First-principles data

CuAgK₂F₆ (No. 146); r²SCAN; volume per atom: 15.8 Å³ per atom